With DD-RSH-CAM, we obtain for a H interstitial in monoclinic RbTaO<sub>3</sub> (space group No. 12) a (1−/1+) CTL above the VBM of 5.45 eV and a (1−/1+) CTL below the CBM of 1.55 eV.
With r2SCAN, we obtain for Sc<sub>7</sub>Ge<sub>2</sub>Te<sub>2</sub> (space group No. 44) an E<sub>f</sub> of -0.91 eV atom⁻¹.
Calculations on the (110) surface of Ag2HgSnS4 (space group I-42m) (ending in half a plane of Ag over S, from the bulk band edges) with HSE06 yield an ionization energy of 6.78 eV.
Calculations on a (100)-oriented surface of Hg<sub>2</sub>SnS<sub>2</sub>Br<sub>2</sub> (space group No. 14) (Br-terminated, with Hg beneath, from the bulk band edges) with HSE06 yield an ionization energy of 6.43 eV.